Simulation summary

| compound | system | theory | remark | shortest Hf–O bond length [Å] | longest Hf-O bond distance [Å] | shortest Hf–F bond length [Å] | longest Hf-F bond distance [Å] | r(Hf_surf–F_ads) [Å] |
|---|---|---|---|---|---|---|---|---|
| fluorinated monoclinic HfO2(-111), with 18.3 F per nm² | surface Hf atom (bonded to 3 O and 4 F, and to F of the adsorbate; 2.1 Å below the adsorbate-free surface's top heavy atom) beside intact adsorbed ClF3, coverage 0.76 per nm² | r2SCAN+rVV10 | the surface is metastable, as it has a lower form; partly dissociated, with a bond stretched by over 18%; a bond of the surface opens | 1.96 | 2.30 | 2.05 | 2.41 | 2.10 |